DFT results

- amorphous HfO2 with 6.7×10¹⁴ OH/cm², reaction O-H* + HfCp2Cl2 → O-Hf(C5H5)Cl2* + CpH (HfCp2Cl2 = dichlorobis(cyclopentadienyl)hafnium), A = 1.19 nm² per cell: rev-vdW-DF2//r2SCAN+rVV10 (remark: not checked against measurements; one patch of a glass that a learned potential made) reaction energy from the separated reactants to the adsorbed products -1.53 eV, overall reaction energy, separated reactants to separated products -1.20 eV, gaseous product desorption energy 0.34 eV
- amorphous Al2O3 with 7.2 OH per nm², reaction [C2H3O2]* + AlMe3 → Me* + [C2H3O2]AlMe2* (AlMe3 = trimethylaluminium) at a full inhibitor layer of acetic acid (bound by AcOH + OH* → C2H3O2* + H2O; 5.4 per nm²), 1.11 nm² cell: HSE06-D3(BJ)//r2SCAN+rVV10 (remark: not checked against measurements; one patch of a glass that a learned potential made; the reference layer relaxed to a lower form; the slab has a lower form) reaction energy from the separated reactants to the adsorbed products 0.28 eV
- Ru (0001), bare, reaction HfCl4 → HfCl3* + Cl* at a full inhibitor layer of 1-hexyne (bound by BuCCH → C6H9* + ½ H2; 6.3 per nm²), less one molecule per cell,, A = 1.57 nm² per cell: optB88-vdW//r2SCAN+rVV10 (remark: not checked against measurements) reaction energy from the separated reactants to the adsorbed products 0.90 eV
- the reaction CN* → C* + N* on Ni/Si-terminated NiSi(010) (axes b < a < c): RPBE//rev-vdW-DF2 (remark: not checked against measurements) reaction energy with each species adsorbed separately -0.29 eV
- the reaction MoO2F* → MoO2* + F* on Mo(110) precovered with 10.7 O per nm², 1.12 nm² cell: optB88-vdW//rev-vdW-DF2 (remark: this method puts whole depositions too far uphill; the layer rearranges into a higher form than its reference, and a lower one may exist; the layer has a lower arrangement that the search missed) reaction energy with each species adsorbed separately 1.09 eV
- α-cristobalite SiO2(101) surface with a single-silanol density of 4.9 nm⁻², reaction O-Hf(NEt2)3* → O-Hf(NHEt)(NEt2)2* + CH2=CH2 (alkene elimination; following O-H* + Hf(NEt2)4 → O-Hf(NEt2)3* + HNEt2; the grafted Hf is bonded to one O and one OH of the surface), A = 1.63 nm² per surface cell: r2SCAN+rVV10 (remark: not checked against measurements) reaction energy ΔEr to the isolated products 1.25 eV, reaction energy to separated products at the most favourable site found 0.86 eV, reaction energy, final state = products on the surface before desorption 0.86 eV, ΔE_des of the gaseous product 0.39 eV
- the reaction cyclo[CH(SiCl2)CHCHCHCH]* → (Cp)* + SiCl2* on Si-terminated PtSi(011) (axes b < a < c): RPBE//rev-vdW-DF2 (remark: not checked against measurements) reaction energy with each species adsorbed separately 0.34 eV
- iodine abstraction from adsorbed Al(Me-amd)I by the aluminum/nickel-terminated (110) face of NiAl to leave Al(Me-amd) and I on the surface, Me-amd: N,N'-dimethylacetamidinate: RPBE//rev-vdW-DF2 (remark: this method puts whole depositions too far uphill) reaction energy with each species adsorbed separately -0.32 eV
- (100) surface of copper carrying 1.0 I per nm² on the terrace, etch step *CuI + *I → CuI2(g) (the Cu is an adatom, and takes I from the terrace), surface area of 1.01 nm² per cell: r2SCAN+rVV10 (remark: not checked against measurements) ΔEr for forming the adsorbed products, before they desorb 0.07 eV
- Cl atom transfer from adsorbed Al(CH3)2ClF to the Al-terminated RuAl(100) surface, leaving Al(CH3)2F*: RPBE//rev-vdW-DF2 (remark: this method puts whole depositions too far uphill) reaction energy with each species adsorbed separately 0.11 eV
- the reaction cyclo[C(CH2CH3)CH2CH2CH2CH]* → cyclo[C(CH2CH3)CH2CH2CHCH]* + H* on Rh(211): r2SCAN+rVV10//rev-vdW-DF2 (remark: not checked against measurements; the slab's lower magnetic state isn't used) reaction energy with each species adsorbed separately -0.42 eV
- F atom transfer from adsorbed SiCl2F to the Si-terminated TaSi2(10-12) surface, leaving SiCl2*: rev-vdW-DF2 (remark: not checked against measurements) reaction energy with each species adsorbed separately 0.26 eV
- Si(100)-(2×1), with one H on each dimer atom, etch step (*Si)2SiH2 + H(g) → (*Si)SiH3 + *Si• (H• breaking the Si-Si back bond; once the site has reacted with 1 H2), 1.18 nm² cell: HSE06-D3(BJ)//r2SCAN+rVV10 with a CCSD(T) cluster correction (remark: not checked against measurements) energy of the product relative to the separated reactants -1.02 eV
- decomposition of CHNH2* into CNH2* and H* over Si/Ti-terminated TiSi2(131) in the C54 phase (lattice constants ordered a < b < c): RPBE//rev-vdW-DF2 (remark: not checked against measurements) reaction energy with each species adsorbed separately 0.25 eV
- Ti(CH3)Cl2(ads) → Ti(CH3)Cl(ads) + Cl(ads) on Al-terminated γ-TiAl(110): optB88-vdW//rev-vdW-DF2 (remark: this method puts whole depositions too far uphill) reaction energy with each species adsorbed separately 0.37 eV
- the reaction RuF5* + SiCl3* → RuF4* + SiCl3F* on Ru/Si-terminated CsCl-type RuSi(110): r2SCAN+rVV10//rev-vdW-DF2 (remark: this method puts whole depositions too far uphill) reaction energy with each species adsorbed separately 0.30 eV
- Pt (111), bare, reaction MoOF4 → MoF4* + O*, A = 1.07 nm² per cell: optB88-vdW//r2SCAN+rVV10 (remark: not checked against measurements; its electronic state is in doubt) reaction energy from the separated reactants to the adsorbed products 0.26 eV
- clean TiN(100), reaction AlMe3 → C3H8Al* + H* (by C-H scission, on the surface's metal atoms; AlMe3 = trimethylaluminium), A = 1.16 nm² per cell: rev-vdW-DF2//r2SCAN+rVV10 (remark: not checked against measurements) reaction energy from the separated reactants to the adsorbed products -0.49 eV
- elementary step MoO(NH2)Cl* + H* → MoO(NH2)* + HCl* on β-Mo2N(001) with mixed Mo/N termination: optB88-vdW//rev-vdW-DF2 (remark: this method puts whole depositions too far uphill) reaction energy with each species adsorbed separately 1.71 eV
- a-Si3N4 with 4.3 NH2/nm² and 4.3 NH/nm², reaction N-H* + Ru(tmm)(CO)3 → N-Ru(CO)3(tmm·H)* (Ru(tmm)(CO)3 = tricarbonyl(trimethylenemethane)ruthenium) at a full inhibitor layer of CF3COOH (bound by CF3COOH + NH2* → C2O2F3* + NH3; 3.4 per nm²), A = 1.16 nm² per cell: ωB97M-V//r2SCAN+rVV10 (remark: not checked against measurements; its edge-sharing tetrahedra may be unusually reactive; one patch of a glass that a learned potential made; the slab has a lower form) reaction energy from the separated reactants to the adsorbed products 0.64 eV
- the reaction cyclo[CH2CH2CH2CH2CH]* → cyclo[CH2CH2CH2CHCH]* + H* on Al-terminated Al3Ta(110): RPBE//rev-vdW-DF2 (remark: not checked against measurements) reaction energy with each species adsorbed separately 0.82 eV
- F atom transfer from adsorbed PF2 to the Si-terminated CoSi2(111) surface, leaving PF*: optB88-vdW//rev-vdW-DF2 (remark: not checked against measurements) reaction energy with each species adsorbed separately -0.69 eV
- surface reaction Ta(NH2)(HI)I3* → Ta(NH2)I3* + HI* on the N termination of ε-phase TaN(10-11): optB88-vdW//rev-vdW-DF2 (remark: this method puts whole depositions too far uphill) reaction energy with each species adsorbed separately -1.15 eV
- reaction NbF2* + H* → NbF* + HF* on Si-terminated NbSi2(10-12): rev-vdW-DF2 (remark: this method puts whole depositions too far uphill; the surface itself rearranges) reaction energy with each species adsorbed separately 1.14 eV
- W (110), bare, reaction [C5H7O2]* + MoO2Cl2 → Cl* + [C5H7O2]MoO2Cl* at a full inhibitor layer of acetylacetone (enol) (bound by Hacac → C5H7O2* + ½ H2; 2.7 per nm²), A = 1.48 nm² per cell: optB88-vdW//r2SCAN+rVV10 (remark: not checked against measurements) reaction energy from the separated reactants to the adsorbed products -0.15 eV
- PH2(ads) → PH(ads) + H(ads) on the Ir(111) surface: optB88-vdW//rev-vdW-DF2 (remark: not checked against measurements) reaction energy with each species adsorbed separately -0.56 eV
- Ir(CH2CHCH2)(CO)3(a) → Ir(CH2CHCH2)(CO)2(a) + CO(a), IrAl(110), Al/Ir termination: RPBE//rev-vdW-DF2 (remark: this method puts whole depositions too far uphill) reaction energy with each species adsorbed separately -1.22 eV